First-principles data

crystal & symmetry & system & theory & result & experimental value \\
\hline
Cs3RbLi2P2 & Pm & - & DD-r2SCANH & calculated electronic band gap 2.2 eV & - \\
Mo4GeC2Sb & P-6m2 & - & OFR2 & ΔE_f 0.0 eV atom⁻¹ & - \\
phenacite-type germanium nitride & - & +1.2% shear strain between [1-100] and [11-20] & r2SCAN meta-GGA & total (electronic + ionic) dielectric constant 9 & Ge3N4 (phase not stated): static permittivity = 6.5 (film) \\
YPd & Cmcm & -1.2% uniaxial strain along [010] & r2SCAN meta-GGA & lowest optical phonon frequency at Γ (imaginary shown as negative) 92.19 1/cm & - \\
LaTaNbCu2 & I-4m2 & on the lattice of LaTaNbIr2 & DFT-LDA & electronic DOS in a window of about ±0.2 eV centered on the Fermi energy 1.358 states/eV per atom & - \\
Pb7Se2Te5 & C2/m & - & CAM-B3LYP & calculated electronic band gap 3.3 eV & - \\
Hf2AlSi2 & Immm & - & MACE-MPA-0 (machine-learned potential) & B_0 144 GPa & - \\
yttrium orthoaluminate & Imma & -2% uniaxial strain along [100] & SCAN+rVV10 & strain energy 5.156 meV atom⁻¹; stress along the uniaxial loading direction (positive for tension) -7.766 GPa & - \\